Simulation summary

According to DFT-LDA, a neutral sulfur vacancy defect (Vac<sub>S</sub>) in hexagonal Ba<sub>2</sub>CLi<sub>2</sub>S [P-6m2] (supercell size: 24 atoms, reference: pure elements) (remark: doubtful: it includes the strain energy of another functional's geometry) has an energy of formation of 4.80 eV.